DFT results

BaW2O6 (C2/m, No. 12), K incorporated on the Ba sublattice (KBa), 1 in 4 | vdW-DF-cx | computed widest gap near the Fermi level: 1.554 eV | computed gap between filled and empty levels: 0.000 eV
In3Ga2N5 (R3m), neutral N interstitial, 30-atom cell | DFT-LDA (remark: doubtful: the moment doesn't fit the electron count, so bands are partly filled on this k-mesh) | computed widest gap near the Fermi level: 0.249 eV | computed gap between filled and empty levels: 0.000 eV
FeAlGe (P42/mmc, No. 131) | r²SCAN | lattice constant a: 4.018 Å | lattice constant c: 5.357 Å
Ca4PtBiO (I4mm), neutral Ca-on-Bi antisite, 35-atom cell | r2SCAN+D3(BJ) | density of states within about 0.4 eV of the Fermi level: 0.399 states/eV per atom
Sr5Bi2O2 (P4/mmm, No. 123) | r2SCAN50 | computed band gap: 3.36 eV
RhAg2F8 (C2/m), (100) surface, 9.6 Å film | r2SCAN-L | net moment: 0.20 μB per atom
C3Se2Cl4 (P21/m, No. 11), neutral Cl monovacancy (VCl) (site 3 of 3), 36-atom cell | HSE06+D3(BJ) | computed widest gap near the Fermi level: 2.110 eV | computed gap between filled and empty levels: 2.110 eV | net spin moment of the cell: 1 μB | largest spin moment on one atom: 0.376 μB
MgCu2V2O8 (C2/m, No. 12), Nb incorporated on the vanadium sublattice (Nb_V), 1 in 4 | HISS (remark: not the ground state) | net spin moment of the cell: 4 μB | largest spin moment on one atom: 0.766 μB
ZrFe6Ge6(10-11) surface (P6/mmm, No. 191), 3.8 Å film | PET-OMat-S (machine-learned potential) (remark: not the ground state) | surface energy: 1.26 J/m²
NaScS2 (R-3m, No. 166) | HSE | energy of formation: -1.96 eV per atom
NbRh3 (Pm-3m), (311) surface, 4.6 Å film | PET-OMat-S (machine-learned potential) | surface energy: 2.50 J/m²
Y2ScGaN4 (C2/m) | r2SCAN+D3(BJ) | volume: 12.4 Å³ per atom
Mg6Ir2Ag (P-3m1), (10-10) surface, 7.9 Å film | GGA-PBEsol | work function: 3.88 eV
Ti3Rh2Pd(110) surface (P4/mmm, No. 123), 4.1 Å film | GGA-PBEsol | surface energy: 2.05 J/m²
TiWP2 (P-3m1, No. 164), neutral Ti monovacancy (VTi), 36-atom cell | r²SCAN | density of states within about 0.4 eV of the Fermi level: 0.457 states/eV per atom
InAsP2Se6 (P21, No. 4) | r²SCAN | mean electron mass: 0.48 electron masses
Zn3Mo2O9 (P21/m, No. 11) | DD-RSH-CAM | computed widest gap near the Fermi level: 6.507 eV | computed gap between filled and empty levels: 6.507 eV
Mg2MnCl6 (C2/m), sheet, 2 layers | rVV10 | electron affinity: 4.66 eV
titanite-type CaGe2O5 (C2/c, No. 15), vanadium incorporated on the Ca sublattice, 1 in 4 | LC-ωPBE | computed gap between filled and empty levels: 7.770 eV | net spin moment of the cell: 3 μB | largest spin moment on one atom: 2.403 μB
Sc2Te3 (R-3c), (0001) surface, 9.9 Å film | HSE | mean distance to the nearest neighbour: 2.882 Å | distance between the film's outermost nuclei: 6.736 Å | shortest distance between two atoms: 2.833 Å
Pd3Au4Bi (I4/mmm), Ag substituting for Pd (next to 8 Au and 4 Pd), 1 in 15 | HSE | density of states within about 0.4 eV of the Fermi level: 0.304 states/eV per atom
Sb6S2Se2Te5 (P-1, No. 2), neutral Sb on the Se site (SbSe), 30-atom cell, from the pure elements | SevenNet-l3i5 (machine-learned potential) (remark: doubtful: it includes the strain energy of another functional's geometry) | defect formation energy: 0.93 eV
beta-zinc molybdate(110) surface, 3.6 Å film | HSE | computed band gap: 4.90 eV [experiment: bulk ZnMoO4 (wolframite, P2/c): band gap 3.22 eV]
FeIr2Rh (I4/mmm, No. 139) | HSE | computed band gap: 0.00 eV